The (111) surface of pyrochlore Lu2V2O7 [Fd-3m] was studied in r2SCAN+U (remark: may be polar), where its specific surface energy equals 1.05 J/m^2.
intermetallic Ta4Ni9Cu3(010) surface [Pmm2] (spin-unpolarized) was studied in DFT (r2SCAN), where its specific surface energy equals 2.69 J/m^2.